Crystal	Symmetry	Theory	Bulk modulus K [GPa]
Hf4Zr6AlVN12	C2	SevenNet-0 (machine-learned potential)	258